Simulation summary

## Ni3Zn2B [C2/m], P-for-B substitution, 1 in 6
r²SCAN results
N(E) within ~0.4 eV of EF: 0.401 states/eV per atom

## Ti6N [P-31m], neutral Ti vacancy, 28-atom cell
HISS results
N(E) within ~0.4 eV of EF: 0.451 states/eV per atom

## MAX-phase Mo2GaC, Co-for-Mo substitution, 1 in 16
DFT-LDA results
N(E) within ~0.4 eV of EF: 0.598 states/eV per atom

## Ti2Ge [P4/nmm], neutral Ti interstitial, 24-atom cell
HSE results
N(E) within ~0.4 eV of EF: 0.642 states/eV per atom

## cubic perovskite BaNbO3, Cs-for-Ba substitution, 1 in 8
optPBE-vdW results
N(E) within ~0.4 eV of EF: 0.275 states/eV per atom

## V4CrFe3 [P4/mmm]
r2SCAN+rVV10 results
remark: doubtful
N(E) within ~0.4 eV of EF: 0.657 states/eV per atom
degree of spin polarisation around EF: 10.65 %
largest local magnetic moment (spin contribution): 2.598 Bohr magnetons

## LaNi2Al3 [P6/mmm], neutral antisite Al on the Ni sublattice, 54-atom cell
HSE results
N(E) within ~0.4 eV of EF: 0.434 states/eV per atom

## CaMnIn4S8 [R3m]
mTASK results
remark: not the ground state
N(E) within ~0.4 eV of EF: 0.014 states/eV per atom
largest local magnetic moment (spin contribution): 4.598 Bohr magnetons

## ordered TaW0.5Mo0.5N2 [P3m1], O-for-N substitution (next to 6 Ta), 1 in 16
r²SCAN results
N(E) within ~0.4 eV of EF: 0.295 states/eV per atom

## B2 VRu [Pm-3m]
TASK results
N(E) within ~0.4 eV of EF: 1.544 states/eV per atom

## MnGaGe [P4/nmm], Pb-for-Ge substitution, 25% Pb
SOGGA11 results
N(E) within ~0.4 eV of EF: 0.697 states/eV per atom
degree of spin polarisation around EF: -7.53 %
net magnetic moment of the simulation cell (spin only): 9.22 Bohr magnetons
largest local magnetic moment (spin contribution): 2.397 Bohr magnetons

## Sc3Se [I-4]
LDA (VWN) results
N(E) within ~0.4 eV of EF: 1.217 states/eV per atom

## Co2Pt3Ni [P-3], neutral Co-on-Ni antisite, 36-atom cell
HSE results
remark: doubtful: the cells may be in different spin or electronic states, so their differences needn't come from the stated change
N(E) within ~0.4 eV of EF: 0.325 states/eV per atom
degree of spin polarisation around EF: -12.34 %
net magnetic moment of the simulation cell (spin only): 38.94 Bohr magnetons
largest local magnetic moment (spin contribution): 2.320 Bohr magnetons

## CrFeCo2 [P4/mmm], neutral Co vacancy, 32-atom cell
r²SCAN results
remark: doubtful: the run may have ended in a false, metastable or unconverged electronic or spin state
N(E) within ~0.4 eV of EF: 0.878 states/eV per atom
degree of spin polarisation around EF: -8.96 %
net magnetic moment of the simulation cell (spin only): 42.32 Bohr magnetons
largest local magnetic moment (spin contribution): 2.940 Bohr magnetons

## PdMoP2 [P63/mmc]
mBEEF results
N(E) within ~0.4 eV of EF: 0.304 states/eV per atom

## Ti3Cu4Al [Pmm2], Ge-for-Al substitution, 1 in 4
r²SCAN results
N(E) within ~0.4 eV of EF: 0.590 states/eV per atom

## TaPt2SSe5 [P3m1]
r2SCAN+SOC results
N(E) within ~0.4 eV of EF: 0.242 states/eV per atom

## D03 Fe3Ge, Na-for-Fe substitution (next to 4 Fe and 4 Ge), 1 in 24
GGA-PBEsol results
N(E) within ~0.4 eV of EF: 0.896 states/eV per atom
degree of spin polarisation around EF: -3.21 %
net magnetic moment of the simulation cell (spin only): 39.12 Bohr magnetons
largest local magnetic moment (spin contribution): 2.568 Bohr magnetons

## RuCo5Al6 [Cmmm], Ni-for-Co substitution (site 3 of 3), 5% Ni
r2SCAN+rVV10 results
N(E) within ~0.4 eV of EF: 0.289 states/eV per atom

## Na (sodium) [Im-3m]
HSE results
N(E) within ~0.4 eV of EF: 0.405 states/eV per atom

## Ca2MnBiO6 [C2/m]
GGA-PBEsol results
N(E) within ~0.4 eV of EF: 0.219 states/eV per atom
degree of spin polarisation around EF: 18.48 %
largest local magnetic moment (spin contribution): 2.618 Bohr magnetons

## NbW3S5Te3 [P3m1]
DFT-LDA results
N(E) within ~0.4 eV of EF: 0.285 states/eV per atom

## γ-vanadium dihydride [Fm-3m], neutral O interstitial, 24-atom cell
DFT-LDA results
N(E) within ~0.4 eV of EF: 0.522 states/eV per atom
net magnetic moment of the simulation cell (spin only): 0.000 Bohr magnetons
largest local magnetic moment (spin contribution): 0.000 Bohr magnetons

## BaIrS2 [Cmcm]
mBEEF results
N(E) within ~0.4 eV of EF: 0.471 states/eV per atom